DFT results

Calculations on Pd3InAs in P1, No. 1 with AM05 yield a density of states within about 0.4 eV of the Fermi level of 0.392 states/eV per atom.
With DFT (LDA), we obtain for a (100) film of Cr5Mn (about 13 Å thick ({100} on the underlying cubic axes)) (remark: doubtful: the run may have ended in a false, metastable or unconverged electronic or spin state) a density of states within about 0.2 eV of the Fermi level of 1.396 states/eV per atom and a largest spin moment on one atom of 0.000 μB.